Formula  Case  Theory  Remark  Core-level Ir 4f7/2 binding energy (from the Fermi level, calibrated to one measured line) [eV]  Core-level Ir 4f7/2 binding-energy shift (relative to the substrate's own line) [eV]
bare Ir(111)  surface Ir atom (bonded to 9 Ir, and to Cl of the adsorbate; 0.1 Å above the adsorbate-free surface's top heavy atom; one of 3 alike) beside intact adsorbed GeCl4, coverage 0.98 per nm²  PBEsol ΔSCF on r2SCAN+rVV10 geometries  its lab check passed, but had no case like this; partly dissociated, with a bond stretched by over 18%; at best metastable, as a reacted form is lower  60.64  -0.17